| crystal | symmetry | theory | energy of formation [eV/atom] | expt. |
|---|---|---|---|---|
| AgInSe2 | R3m | r²SCAN+rVV10 | -0.41 | AgInSe2 (I-42d): formation enthalpy -241.8 kJ/mol |
| AgBaF6Ga | P312 | r2SCAN | -2.95 | - |